{"formula": "BaAl2TiO6", "sg": "I-42m", "xc": "r²SCAN", "electron band mass [m0]": 1.53}
{"formula": "trigonal InGa3Se2S2", "sg": "P3m1", "xc": "PBE+D3(BJ)", "electron band mass [m0]": 0.14}
{"formula": "monoclinic ordered In0.5Al0.5N", "sg": "C2", "xc": "PBEsol", "electron band mass [m0]": 0.16}
{"formula": "WMoSSe3", "sg": "P3m1", "case": "-2.25% biaxial strain in the (0001) plane", "xc": "GFN1-xTB (tight binding)", "electron band mass [m0]": 0.66}